Computed values

formula, space group, theory, band gap with spin-orbit coupling in r2SCAN [eV]
In2 S1 Se2, "R3m, #160", r2SCAN with spin-orbit coupling, 1.09